Computed values

Q: What does PET-OMat-S (machine-learned potential) give for a neutral Fe vacancy in FePd3Au [C2/c] (30-atom cell, from the pure elements)?
A: The formation enthalpy is 1.23 eV.

Task: estimate the DFT-r2SCAN result for a neutral missing Sn atom in ordered Si$_{0.5}$Ge$_{0.4}$Sn$_{0.1}$ [C2] (40-atom cell, μ$_i$ = μ$_i$(pure element)).
Answer: formation enthalpy 3.62 eV